Computed values

| Formula | Space group | System | Theory | Electron affinity [eV] |
|---|---|---|---|---|
| CdSnO3 | Pnma | (100) surface, 5.6 Å film | LDA | 5.5 |
| In2Sr2O5 | C2/m | (1 0 0)-oriented surface, 19.2 Å thick | HSEsol | 2.1 |
| Na3BrI2 | Immm | (0 0 1)-oriented surface, 13.3 Å thick | r2SCAN | 2.2 |
| AuGaS2 | R-3m | (11-20) surface, 7.2 Å film | r2SCAN+D3(BJ) | 4.0 |